Computed values

| crystal | symmetry | functional | volume [Å³/atom] |
|---|---|---|---|
| Sc2STeSe | P2/m | r2SCAN+rVV10 | 24.6 |
| Mg2SeTe | P4/mmm, #123 | LAK | 24.1 |